First-principles data

Cl substituting for Al at the (101)[010] symmetric tilt grain boundary in θ-CuAl2 (1.08 solute atoms per nm²) was studied in DFT (r2SCAN) (remark: not checked against measurements; a lower structure of the clean boundary exists), where its segregation energy from the same sort of site in bulk CuAl2 (negative if bound) (most stable site) equals -1.12 eV.